Simulation summary

[DFT-PBE] tetragonal Pb₃Cd₃S₂Se₄ (P4mm, #99): mean atomic volume = 26 A^3/atom
[PET-OMat-S (machine-learned potential)] trigonal GaAl₂P₃ (P3̄m1, #164): mean atomic volume = 17 A^3/atom
[PBE+D3(BJ)] trigonal Cd₂AsI (P3m1, #156): a-axis length = 4.498 Å, c-axis length = 7.570 Å, ρ = 5.342 g/cm3, avg. NN distance rNN = 2.680 Å
[DFT-PBE] rhombohedral Ga₅PAs₂Sb₂ (R3m, #160), under 3 GPa (remark: doubtful): density of states N(E) averaged over approximately EF ± 0.2 eV = 0.026 states/eV per atom
[DFT-PBE] Sc5Ga2N7 (R-3m): mean atomic volume = 11 A^3/atom
[HSE06@PBE] orthorhombic hafnium germanate (Cmmm, #65), -1% (001) biaxial strain: theoretical band-gap energy = 3.6 eV
[revPBE] rock-salt lead telluride, +1% axial strain in the [001] direction: strain-induced change in total energy = 1.001 meV per atom, uniaxial stress σ (positive in tension) = 0.878 GPa
[DFT-PBE] tetragonal Fe₄Co₃Pt (P4/mmm, #123), under biaxial strain of +2% in the (100) plane, other dimensions fixed: avg. NN distance rNN = 2.502 Å, shortest center-to-vertex distance in the Pt coordination polyhedron = 2.633 Å, longest Pt–X distance (X = first-shell neighbor) = 2.968 Å
[DFT-r2SCAN] tetragonal ZrSnTe (P4/nmm, #129): elastic stiffness constant C33 = 169.7 GPa, elastic stiffness constant C44 = 54.91 GPa, isotropic Poisson ratio (VRH) = 0.232, isotropic aggregate VP = 4.652 km s⁻¹, transverse sound velocity vt of the polycrystalline aggregate = 2.747 km s⁻¹, θD^el = 311.8 K
[DFT-PBEsol] orthorhombic KNaCr₂F₈ (Immm, #71) (remark: doubtful): orientationally averaged effective hole mass (harmonic average) = 8.043 mₑ
[PBE+U] monoclinic LiNi₂PbF₉ (C2/c, #15): theoretical E_CBM − E_VBM over the mesh k-points only (may exceed the true Eg, taken as 0 if below 0.1 eV) = 0.15 eV
[EAM (force field)] Fe3CoPt4 (C2/m), +1% uniaxial strain along [001]: strain-induced change in total energy = 0.641 meV per atom, uniaxial stress σ (positive in tension) = 1.620 GPa